Sn2Te3 (Pnma) by r²SCAN+rVV10 -> effective electron mass in the a direction 0.35 mₑ, electron effective mass along [001] 0.81 mₑ, electron effective mass along the b axis 1.3 mₑ
Ca5Ge3H (I4/mcm) by r2SCAN -> G 33.1 GPa, E-modulus 79.9 GPa, Poisson ratio (ν) 0.21, theoretical density 3.24 g/cc, bulk modulus 45.4 GPa, universal anisotropy factor AU 0.27
ordered MgTe0.2Se0.8 (P3m1) by r²SCAN+rVV10 -> 5s orbital population per Te atom (occupied states) 1.8, mean energy of the filled tellurium 5s states measured from the valence band edge -10.29 eV, 5p orbital population per Te atom (occupied states) 5.4, mean energy of the filled tellurium 5p states measured from the valence band edge -1.77 eV, 4p orbital population per Se atom (occupied states) 5.4, mean energy of the filled selenium 4p states measured from the valence band edge -2.53 eV
RbZn4As2P (P4/mmm) by r2SCAN -> energy above the convex hull 0.0 meV/atom, cohesive energy per atom 2.37 eV/atom, theoretical density 5.05 g/cc
MgHf3Ru2 (P4/mmm) by r2SCAN -> second-order elastic constant C11 302 GPa, second-order elastic constant C12 81.6 GPa, second-order elastic constant C13 90.6 GPa, second-order elastic constant C33 154 GPa, second-order elastic constant C44 82.1 GPa, second-order elastic constant C66 80.7 GPa
HgPd3Hf2 (P4mm) by r2SCAN -> ħω_p (intraband, unscreened) 3.61 eV, lowest bare plasma energy over all polarisations 2.73 eV, lowest bulk plasmon energy 11.46 eV, solar energy absorption of an opaque layer 54 %, T_vis of a 10 nm film 29 %, hyperbolic bandwidth 0.00 eV
K3Rb2O3 (Cm) by r²SCAN+rVV10 -> heat of formation -1.1 eV/atom
In2Sr3GeSi (Imm2) by r2SCAN -> CIE 1976 lightness 72, a* value -3, CIE 1976 b* coordinate -3, chroma C* 4
U2Ca2O7 (P-1) by r²SCAN+U -> atomic volume 15 Å3/atom
Sr2MnB2O6 (C2/m) by r²SCAN+U -> heat of formation -2.9 eV/atom
GaHI4 (P-1) by r²SCAN+rVV10 -> average Bader volume of Ga 15.7 Å3, average Bader volume of H 5.3 Å3, average Bader volume of I 47.7 Å3
CrH2Cl6 (C2/c) by r²SCAN+U+rVV10 -> computed lowest direct bandgap 0.17 eV
W2Nb (P-3m1) by r2SCAN -> B0 269 GPa
In9Zn2Ba (P6/mmm) by r2SCAN -> DOS at the Fermi level 0.44 per eV per atom
InBeKI4 (P2_1/m) by r²SCAN+rVV10 -> energy above the convex hull 10 meV/atom, cohesive energy per atom 2.80 eV/atom, theoretical density 4.32 g/cc, E_form (SOC) -0.889 eV/atom
Y4SiTeS2 (P2/m) by r2SCAN -> interband ε2 averaged over 800–2500 nm 7.8